Computed values

We ran r2SCAN + dilute-defect thermodynamics on tetragonal LaSi₂ (space group I4₁/amd, No. 141) (0.2 at.% excess La) (remark: this method missed its lab check on diffusion in compounds; a lower path may exist) and found that its Ea,eff for V_La-mediated diffusion along [001] at 300 °C (formation + migration) is 5.59 eV, its Q2V,eff (∥ c, 300 °C), E_f,2V + Em,2V is 4.11 eV, its Q_eff (La interstitial, ∥ c, 300 °C), formation plus migration is 6.90 eV and its Q_eff (Si interstitial, ∥ c, 300 °C), formation plus migration is 4.05 eV.